Computed values

Compound & System & Theory & Remark & r(O-Hf) [Å] & Substrate–adsorbate bond distance d(O–Mo) [Å] & Hydrogen-bond distance to the H of the donor O–H group [Å] \\
\hline
hydroxylated monoclinic HfO2(-111), with 2.3 terminal OH and 2.3 bridging OH per nm² & surface O atom (bonded to Hf, and to Mo of the adsorbate; accepting an H bond from O; 0.1 Å above the adsorbate-free surface's top heavy atom) beside the adsorbed product of the step O-H* + MoO2Cl2 → O-MoO2Cl* + HCl, coverage 0.76 per nm² & r2SCAN+rVV10 & the product may have lower forms & 2.20 & 1.78 & 2.10 \\